Calculated properties

| Formula | Symmetry | Case | Theory | Remark | Result |
|---|---|---|---|---|---|
| luzonite Ga0.75Al0.25As | P-43m | substitutional P impurity at the Ga site (P_Ga), an ordered alloy, with the pure elements as reservoirs | r2SCAN with HSE06 band edges | not checked against measurements | midgap formation energy 2.73 eV; most stable charge state with the Fermi level at midgap 1 e |
| one Cu atom filling a single Si vacancy 3.4 Å beneath the Si/Ti-terminated (210) facet of TiSi | - | axes b < c < a | rev-vdW-DF2 | this method missed its lab check on pure metals | formation energy of substitutional Cu on the Si site (referenced to the elemental solids) 1.37 eV; segregation energy relative to the equivalent site 5.0 Å below the surface (negative if this site is favored) 0.04 eV |
| hydroxylated (0001) face of La2O3 in the hexagonal phase with an areal density of 10.0 OH per nm² | - | band of the bend of OH bonded to two La (mixed with the bend of OH bonded to three La; the 2nd highest in wavenumber of 3 such; one mode per cell) at the reacting site before the step O-H* + HfCl4 → O-HfCl3* + HCl, 1.2 nm² cell | DFT (PBEsol) | not checked against measurements; one of several forms of this termination; rough, from few k-points | integrated IR absorption intensity per cell, summed over both in-plane polarisations 200 km/mol |
| bare W(110) surface | - | one impact of a neutral 50 eV Ar atom, incident at 55° from the normal, on a line that passes 1.28 Å from W at the top and 1.59 Å from W at the top, slab at 0 K, depths below the host's highest atom, negative above it | r2SCAN molecular dynamics | one trajectory, not a mean | change in potential energy ΔU at t = 26 fs 2.27 eV; change in potential energy ΔU at t = 30.4 fs 8.76 eV; change in potential energy ΔU at t = 33.3 fs 13.79 eV; change in potential energy ΔU at t = 44.7 fs 4.24 eV; change in potential energy ΔU at t = 62.7 fs 3.12 eV; change in potential energy ΔU at t = 84.8 fs 3.07 eV |
| reaction Al(C2H5)2(acac)* → Al(C2H5)(acac)* + C2H5* on Al-terminated Ni2Al3(10-11) | - | acac: acetylacetonate | rev-vdW-DF2 | - | transition-state Al–C bond length for the bond being broken 2.11 Å; magnitude of the imaginary vibrational wavenumber at the saddle point, slab kept rigid 24 cm-1; Bader charge on the adsorbate in the transition state (net) -1.88 e; ZPVE correction to the forward barrier height 0.01 eV |
| the reaction N2H4* → NH2NH* + H* on Ru(0001) precovered with 1.3 dmbd per nm² | - | 1.59 nm² cell, dmbd: 2,3-dimethylbutadiene | harmonic transition-state theory on rev-vdW-DF2 | this method missed its lab check on clean surfaces' barriers; any barrier to entering the layer is left out | log10 of the reactive sticking coefficient at 300 °C, neglecting site blocking by the layer 0.0 |
| anatase (TiO2) | - | Ti vacancy (V_Ti), net spin 1 μB at charge -1 and 0 μB at charge -2, in a metastable form at charge -2 | DD-r2SCAN | one charge is never the lowest (negative U); such barriers missed their lab check, and real ones can be far lower | classical activation energy for electron capture at charge -1, from the CC diagram 0.00 eV; Marcus electron-capture barrier, q = -1 0.00 eV |
| rock-salt MgO with 1 Al for Mg and 1 N for O in 16 formula units | - | lowest arrangement found, stress-free, space group I4mm, pseudocubic axes a ≤ b ≤ c, single domain at 0 K and fixed strain | DFT (PBEsol) | not checked against measurements; r2SCAN+rVV10 misses the rise in permittivity seen in real (Be,Mg)O films | dielectric constant along c between fields of ±1 MV/cm 11.6; induced polarization ΔP_c (E ∥ c, 1 MV/cm) 0.94 μC cm⁻²; stored energy density U under an electric field of 1 MV/cm along c 0.47 J/cm³ |
| c-In2O3 | - | substitutional Mo impurity at the In site neighboring the In vacancy (Mo_In–V_In), on the In site with 6 O neighbours at a mean 2.18 Å and the In site with 6 O neighbours at a mean 2.19 Å, net spin 1 μB at charge +1 and 0 μB at charge 0 | r2SCAN + one-dimensional multiphonon theory with HSE06 coupling | one charge is never the lowest (negative U); other routes probably dominate; such values missed their lab check badly, and real capture can be far faster | electron capture cross section by direct multiphonon emission at 300 K for the defect in charge state +1 9.7e-15 cm² |
| parallel bilayer of CaI2 with its upper layer shifted 7/12 of the cell's long diagonal from AbC CaB stacking | - | sites lettered from the bottom, anions in capitals, AbC AbC is at 1/3 | r2SCAN+rVV10 | not checked against measurements | relative energy with respect to AbC AbC stacking 11.76 meV per unit cell; interlayer spacing d (between the facing atomic planes) 3.575 Å |
| uncoated θ-TaN(0001) whose outermost layer is Ta | - | ordered monolayer of the thiol C6H6S (R-SH → RS* + ½ H2, R = phenyl) | BEEF-vdW on rev-vdW-DF2 geometries | this kind of calculation missed its lab check; at one density or more, a ring has leant over, and binds through its carbons | surface density that minimises the energy per adsorbed molecule (3.36, 3.84 and 4.48 compared) 3.36 molecules/nm² |
| cyclo[CH2CH2CH2CHCH] adsorbed on Al-terminated D023-ZrAl3(110) | - | - | detailed balance with unit sticking on optB88-vdW//rev-vdW-DF2 | the same calculation in rev-vdW-DF2 missed its lab check on binding energies | log₁₀ of the desorption rate coefficient in s⁻¹ at 200 °C 6.7; log₁₀ of the desorption rate coefficient in s⁻¹ at 300 °C 8.5; log₁₀ of the desorption rate coefficient in s⁻¹ at 400 °C 9.8 |
| bare Mo(110) | - | band of the bend of CH bonded to two C and two Mo (mixed with the C-C stretch of CH bonded to two C and two Mo; C-C stretch of CH bonded to two C and Mo; the 5th highest in wavenumber of 7 such; one mode per cell) at the reacting site before the step C5H5* + H* → CpH (earlier: CpH dissociates at a bond to H), 1.1 nm² cell | r2SCAN+rVV10 | such values missed their lab check in r2SCAN+rVV10 | vibrational frequency in the harmonic approximation 993 cm-1 |
| shorted metal-ferroelectric-metal structure of Pca2_1 Hf0.5Zr0.5O2(001) with O-terminated RuO2(100) as top and bottom electrodes | - | 8 cation planes thick, ordered alloy, rutile RuO2 strained to fit the film, abrupt single-domain model, polarization counted from cubic fluorite, with 1/2 N added for each outermost cation at its top interface, polarized toward the top interface | RPBE on r2SCAN+rVV10 geometries | not checked against measurements; sensitive to spin; sensitive to spin in the reference capacitor; the reference film became distorted at an interface | Δ(E_CBM − E_F) at the top interface relative to the stoichiometric termination 1.14 eV |
| α-Al2O3(1-102), hydroxylated with 4.1 singly coordinated (terminal) OH and 4.1 bridging OH per nm² | - | ordered monolayer of the silanetriol C10H7F17O3Si (O-H* + R-Si(OH)3 → O-Si(OH)2R* + H2O, R = 1H,1H,2H,2H-perfluorodecyl), 2.74 molecules per nm², 2 per cell | optB88-vdW on rev-vdW-DF2 geometries | not checked against measurements; the silanes aren't cross-linked | grafting energy per molecule from the vapour onto the ungrafted surface (favourable when negative) -3.03 eV |
| IrSi | Pnma | interstitial P (P_i), another low site, P takes a site of Si and pushes that atom out, P next to 6 Ir and 2 Si, host Si displaced off the lattice sites, 0.14 Å from the nearest ideal Si site | RPBE on rescaled r2SCAN geometries | not checked against measurements; the lowest interstitial has a host atom off its site, which may take a high barrier to reach | relative energy E_rel with respect to the site most favoured by r2SCAN (P with 6 Ir and 2 Si neighbours, host Si pushed off its lattice site, no zero-point correction) 0.05 eV |
| 4H-SiC | P63mc | Ca on C's site, 4H polytype, hexagonal (h) C site, charge +2, Ca relaxed off the site, no free-carrier scattering, 1e20 defects/cm³, averaged over directions | HSE06 (partly with r2SCAN force constants) + T-matrix and Boltzmann transport | the same calculation in r2SCAN missed its lab check on dopants that give free carriers; the defect's scattering is probably a little low; may not be converged in the phonon mesh; rough, as its electronic state depends on the k-points | κ_L (300 K, defect IFC perturbation only) 159 W m-1 K-1 |
| ordered Hf0.5Zr0.5O2 | Pc | substitutional Sc impurity at the Hf site neighboring the O vacancy (Sc_Hf–V_O), an ordered alloy, in its lowest form at each charge | DD-r2SCAN | not checked against measurements | relaxation volume for q = +1, E_F at the VBM 0.5 Å^3; ΔV_rel (q = +1, E_F = E_C) 2.6 Å^3; rate of change of the formation energy with equibiaxial tensile strain in (001), charge +1, Fermi level at the top of the valence band 44 meV/%; formation energy change per unit tensile strain under [100] uniaxial stress, q = +1, E_F at the valence band maximum 11 meV/% |
| hydroxylated α-cristobalite SiO2(101) (single silanols, 4.9 OH/nm²) | - | band of the O-H stretch of weakly hydrogen-bonded OH bonded to Si (the lower in wavenumber of 2 such; 2 modes per cell) at the reacting site after the step Zn-O-H* + HfCl4 → Zn-O-HfCl3* + HCl (earlier: ZnMe2 binds at O-H and loses Me as CH4, then H2O replaces the grafted group's Me with OH, releasing CH4), 1.6 nm² cell | rev-vdW-DF2 | the product may have lower forms | avg. bond length (stretching bonds) 0.979 Å |
| GeS2 glass | - | one NH3 molecule | PBE0-D3(BJ) on r2SCAN+rVV10 geometries | not checked against measurements; a learned potential made the glass | E_sol (most stable site, vs. free gas, < 0 if bound, median of 5 cells) -1.31 eV |
| SiHCl3 adsorbed on Si-terminated TaSi2(10-12) precovered with 3.9 N(CH3)2 per nm² | - | 1.53 nm² cell | r2SCAN+rVV10//rev-vdW-DF2 | the same calculation in rev-vdW-DF2 missed its lab check on clean surfaces | binding energy to the surface (negative if bound) -0.36 eV |
| baddeleyite-type HfO2 | - | interstitial Fe (Fe_i), net spin 3 μB at charge +1 and 2 μB at charge 0 | HISS | this method missed its lab check | (1+/0) CTL above the VBM 5.60 eV; donor ionization energy (1+/0) 0.98 eV |
| a-HfO2-coated a-InGaZn4O7 | - | added In atom (bonded to 5 O at 2.00 to 2.30 Å; 0.6 Å into the amorphous HfO2 from the interface) at In on Hf's site (charge -1; 0.6 Å into the amorphous HfO2 from the interface) in a stack | PBEsol ΔSCF on HSE06 geometries | atoms' shifts narrowly missed their lab check; one small model of the interface; includes this model's interface dipole | In 3d chemical shift from the average binding energy in the bulk-like region of the amorphous InGaZn4O7 in the absence of the defect -0.61 eV; In 3d binding energy shift due to initial-state effects, relative to the line averaged over the interior of the amorphous InGaZn4O7 before the defect is introduced -0.68 eV; final-state contribution to the In 3d core-level shift relative to the mean line inside defect-free amorphous InGaZn4O7 0.07 eV |
| GaN | - | substitutional B impurity at the Ga site neighboring a substitutional Mn impurity at the Ga site (B_Ga–Mn_Ga), charge -1, spin 5/2, about C1 symmetry, nucleus: B with 4 N at 1.58 to 1.70 Å, part of the defect, 3.13 Å from the atom with the most spin | PBEsol on HSE06 geometries | - | a_iso(¹¹B) 2.40 MHz; ¹¹B anisotropic hyperfine constant b (A∥ = a + 2b) 0.79 MHz; boron-11 quadrupole coupling constant (QCC) -0.65 MHz; Voronoi atomic spin population ρ 0.013 electrons |